Computed values

Within r2SCAN on HSE06 geometries, the F(O)–Ca(Al) center in sapphire (aluminum(III) oxide) (charge -1, spin 1/2, about C1 symmetry, nucleus: Al with 5 O at 1.81 to 2.04 Å, 2.72 Å from the atom with the most spin) (remark: this charge is never the stable one; the isotropic part lacks core polarization) is found to have an isotropic ²⁷Al HFCC of 134 MHz and a ²⁷Al dipolar hyperfine coupling b (A∥ = a_iso + 2b) of 8.29 MHz. The Si(Al)–Ge(Al) center in wurtzite aluminium nitride (charge +1, spin 1/2, about Cs symmetry, nucleus: Al with 4 N at 1.88 to 1.90 Å, 3.16 Å from the atom with the most spin, mean of 2 alike) was studied in r2SCAN on HSE06 geometries (remark: this charge is never the stable one; the isotropic part lacks core polarization), where its isotropic ²⁷Al HFCC equals 12.8 MHz and its ²⁷Al dipolar hyperfine coupling b (A∥ = a_iso + 2b) equals 0.75 MHz. Within PBEsol on HSE06 geometries, the Se(Si)–Al(Si) center in c-elemental silicon (charge 0, spin 1/2, about C3v symmetry, nucleus: Al with 3 Si at 2.41 Å and 1 Se at 2.55 Å, part of the defect, 4.04 Å from the atom with the most spin) (remark: probably depends on the cell's size; the isotropic part lacks core polarization) is found to have an isotropic ²⁷Al HFCC of 3.53 MHz and a ²⁷Al dipolar hyperfine coupling b (A∥ = a_iso + 2b) of 2.09 MHz.